DFT results

compound & case & theory & remark & result \\
\hline
low-density a-InGaZnO$_4$ (ρ = 4.75 g/cm³) & Ga atom (bonded to 4 O; 3.61 Å from the defect) at interstitial H (charge -1; as H on metal; nearest metals Ga at 1.5 Å, Ga at 3.6 Å, Ga at 3.6 Å and Zn at 3.9 Å) & HSE06 on r²SCAN geometries & such values missed their lab check; a learned potential made the glass; usually not the lowest form at this charge & ⁷¹Ga quadrupole coupling constant (C_Q) 10.2 MHz \\
amorphous In-Ga-Zn-O (In:Ga:Zn = 1:3:2) & Ga atom (with a share of the trapped electrons; neighbours O at 1.89, 1.90 and 1.96 Å; nearest metal Ga at 2.49 Å; 2.37 Å from the defect) at interstitial H (charge -1; as a hydroxyl; nearest metals Zn at 2.3 Å, Ga at 2.4 Å, Ga at 2.4 Å, In at 2.8 Å and In at 3.2 Å) & LAK on r²SCAN geometries & such values missed their lab check; a learned potential made the glass; metals trap two of the electrons, and in HSE06 such forms are almost never as stable as charge +1; includes a lasting rearrangement of the glass & ⁷¹Ga quadrupole coupling constant (C_Q) -19.6 MHz; electric field gradient asymmetry parameter 0.41 \\
amorphous Ga2O3 & Ga atom (bonded to 5 O; 2.41 Å from the defect) at interstitial H (charge -1; as a hydroxyl; nearest metals Ga at 2.4 Å, Ga at 2.4 Å, Ga at 2.8 Å, Ga at 3.2 Å and Ga at 3.4 Å) & LAK on r²SCAN geometries & such values missed their lab check; a learned potential made the glass; metals trap two of the electrons, and in HSE06 such forms are almost never as stable as charge +1; includes a lasting rearrangement of the glass & ⁷¹Ga quadrupole coupling constant (C_Q) 5.8 MHz \\
amorphous oxide of Ga and Zn in the atomic ratio 5:1 & Ga atom (bonded to 5 O; 2.50 Å from the defect) at interstitial H (charge -1; as a hydroxyl; nearest metals Ga at 2.5 Å, Ga at 2.6 Å, Ga at 2.6 Å, Ga at 2.7 Å and Ga at 2.8 Å) & HSE06 on r²SCAN geometries & such values missed their lab check; a learned potential made the glass; metals trap two of the electrons, and in HSE06 such forms are almost never as stable as charge +1 & ⁷¹Ga quadrupole coupling constant (C_Q) 13.3 MHz \\
amorphous In-Ga-Zn-O (In:Ga:Zn = 1:1:2) & Ga atom (bonded to 4 O at 1.81 to 1.91 Å), defect-free, quenched sample 1 & r²SCAN with semicore states & such values missed their lab check; a learned potential made the glass & ⁷¹Ga quadrupole coupling constant (C_Q) -18.7 MHz \\